DFT results

Sr₂Cu₂GeSi (P4mm)
functional: r²SCAN
V/N: 22.1 Å³ per atom